With LDA on r²SCAN+rVV10 geometries, we obtain for a free-standing (111) slab of polar orthorhombic (Pca21) ZrO₂ with 6 cation layers (polar axis c, 1 OH⁻ on the positive face and 1 H⁺ on the negative face, with 2 Y for Zr and 1 O vacancy per 46 Å² cell, dopants in the middle layers) (remark: not checked against measurements) a dopant solution energy (bixbyite Y₂O₃ consumed, monoclinic ZrO₂ formed) of 0.129 eV per Y.